At the DFT (r2SCAN) level, LaYV2O8 (I-4m2) (at 600 K) shows a frequency below which heat is carried (50%) of 61 cm-1 and a frequency below which heat is carried (90%) of 184 cm-1.

At the DFT (r2SCAN) level, YRuO3 (Pnma) shows a rms displacement along one axis at 298 K (Y) of 0.068 Å, a rms displacement along one axis at 298 K (Ru) of 0.055 Å and a rms displacement along one axis at 298 K (O) of 0.075 Å.

At the HSE06+SOC level, holes in CaRh2Ge2 (I4/mmm) shows a Seebeck coefficient at 900 K (doping 1e+18 per cm³) of 1 μV/K, a Seebeck coefficient at 900 K (doping 1e+19 per cm³) of 1 μV/K, a Seebeck coefficient at 900 K (doping 1e+20 per cm³) of 1 μV/K and a Seebeck coefficient at 900 K (doping 1e+21 per cm³) of 0 μV/K.

According to DFT (r2SCAN), tetragonal AmAsO4 (I4_1/a) has a rms displacement along one axis at 298 K (Am) of 0.067 Å, a rms displacement along one axis at 298 K (As) of 0.060 Å and a rms displacement along one axis at 298 K (O) of 0.083 Å.

At the DFT (r2SCAN) level, rhombohedral InAlF6 (R-3) shows a volume of 12 Å³/atom.

At the DFT (r2SCAN) level, orthorhombic Tb2SiO4Se (Pbcm) (at 300 K) shows a median free path (heat carriers) of 16 nm, a median speed (heat carriers) of 2.2 km/s and a median lifetime (heat carriers) of 8.5 ps.

According to DFT (r2SCAN), orthorhombic YCu2 (Imma) has a plasma energy of 4.3 eV, a root mean square Fermi speed of 0.45 ×10⁶ m/s, a states of both spins at Fermi level of 0.62 per eV per atom, an electron phonon coupling lambda of 0.50, a transport electron phonon coupling of 0.51 and a phonon energy below which half of the transport coupling lies of 11 meV.

At the r2SCAN+rVV10 and r2SCAN level, orthorhombic BaCuScTeSe2 (Cmcm) shows a strongest infrared line of 139 cm-1, a strongest infrared line's intensity of 761 km/mol, a total infrared intensity of 1993 km/mol and a highest polar longitudinal frequency of 255 cm-1.